crystal & space group & system & functional & remark & result \\
\hline
gaseous CuCp(C2H4) & - & name: (cyclopentadienyl)(ethylene)copper & ωB97M-V without VV10//ωB97X-D3(BJ) & not checked against measurements & electronic contribution to the mean static polarizability 15.6 Å^3 \\
gas-phase dissociative electron attachment e⁻ + ZrCp(NMe2)3 → Zr(NMe2)3 + Cp⁻ & - & - & B2GP-PLYP-D3(BJ)//ωB97X-D3(BJ) & not checked against measurements & minimum energy thermochemically required for the reaction at 0 K 2.48 eV \\
the gas-phase dissociative electron attachment e⁻ + TaCl(OMe) → Ta(OMe) + Cl⁻ & - & - & B2GP-PLYP-D3(BJ)//ωB97X-D3(BJ) & not checked against measurements; a ground state's spin is unsure; spin-contaminated & minimum energy thermochemically required for the reaction at 0 K 1.97 eV \\
gaseous CF3O⁺ & - & triplet, much stretched, cation of: trifluoromethoxy radical & ωB97X-D3(BJ) & DFT may falsely share the charge between the ion's pieces & shortest carbon–fluorine distance 1.252 Å; distance between the carbon and oxygen atoms 2.025 Å \\
Co & Fm$\bar{3}$m, #225 & F at an interstitial site, ferromagnetic host, a further low-energy position, fluorine adjacent to 6 cobalt atoms, 1.78 Å from the closest cobalt site of the undistorted lattice & PBEsol on rescaled RPBE geometries & not checked against measurements & relative energy (above RPBE's most stable site, which has F next to 4 Co; without zero-point energy) 0.08 eV \\
gaseous MoBr3 & - & name: molybdenum tribromide & ωB97M-V//ωB97X-D3(BJ) & - & Mo 4d character of the added electron's orbital in the geometry-optimised anion 63 %; Br 4p character of the added electron's orbital in the geometry-optimised anion 33 %; r$_{rms}$ of the extra electron's orbital in the relaxed anion 1.9 Å \\
CNH* → NH* + C* on Hf/N-terminated HfN(100) & - & - & harmonic transition-state theory on optB88-vdW//rev-vdW-DF2 & the same calculation in rev-vdW-DF2 missed its lab check on barriers; the program warned about an electronic state; the barrier may be too low, as DFT didn't follow the whole path & log10 k$_{fwd}$ (s⁻¹) at 200 °C -1.1; log10 k$_{fwd}$ (s⁻¹) at 300 °C 1.3; log10 k$_{fwd}$ (s⁻¹) at 400 °C 3.0; log10 of the site-normalized backward rate constant in s⁻¹ at unit coverages, 300 °C 5.5 \\
PbZnCa & P6$_3$/mmc, #194 & r2SCAN lattice parameters and atomic positions & HSE06 + Boltzmann transport with a constant mean free path & the same calculation in r2SCAN missed its lab check; the mean Hall coefficient's sign depends on the scattering that is assumed; so anisotropic that a polycrystal's value can lie far from the mean & normal Hall coefficient at 295 K (low field along a, negative for n-type conduction) -84.2 ×10⁻¹⁰ m³/C; ordinary Hall resistivity per unit field ρ$_H$/B at 295 K for weak B along c (negative for electron-like conduction) -4.26 ×10⁻¹⁰ m³/C; orientation-averaged normal Hall coefficient at 295 K (low field, negative for n-type conduction) -57.5 ×10⁻¹⁰ m³/C \\
extra O atom at an interstitial site in an Pt(111)/a-SiO$_2$/Pt(111) sandwich & - & 1.0 Å from the outermost electrode layer at interface 2, areal density 9.9×10¹³ cm⁻² & PBEsol & one site in one model; only its sign was checked against measurements & shift of the metal/oxide barrier for electrons (positive toward higher effective work function) 0.08 eV \\
freestanding ZrO$_2$ membrane with (010) faces and 7 cation layers, derived from the polar oIII polymorph (Pca2_1) & - & polar c axis, bare surfaces & HSE06 on r2SCAN+rVV10 geometries & not checked against measurements & surface energy γ (mean of both faces) 1.77 J/m²; energy above the bulk monoclinic (P21/c) polymorph 484.9 meV per cation; bulk energy of the parent phase with respect to monoclinic P21/c bulk 62.7 meV per cation; magnitude of the vacuum-level offset between the two faces 0.12 eV \\
solid C8H18Si2 (SMILES C[Si](C)(C)C#C[Si](C)(C)C) & - & molecular crystal, space group P21/c, 2 formula units per primitive cell & rev-vdW-DF2 & this method missed its lab check on differences between like compounds; melting and decomposition are ignored; a very soft mode may overstate the entropy and pressure; this functional's sublimation energies depend on the pseudopotentials & log10 vapour pressure (Pa) at -25 °C -0.2; log10 vapour pressure (Pa) at 25 °C 2.6; log10 vapour pressure (Pa) at 75 °C 4.5; T$_{sub}$ at a vapor pressure of 1 Torr 289 K \\
5L-MoS$_2$ in the AbA/CaC/AbA/CaC/AbA configuration & - & bottom-up stacking notation, uppercase anions & rev-vdW-DF2 with spin-orbit coupling & not checked against measurements & conduction-band minimum (CBM) located 0.56 of the way from Γ to K, measured from the upper-surface vacuum level -4.632 eV; proportion of the conduction-band-edge state localised in layer 1 from the bottom 8 %; proportion of the conduction-band-edge state localised in layer 2 from the bottom 28 %; proportion of the conduction-band-edge state localised in layer 3 from the bottom 28 %; proportion of the conduction-band-edge state localised in layer 4 from the bottom 28 %; proportion of the conduction-band-edge state localised in layer 5 from the bottom 8 % \\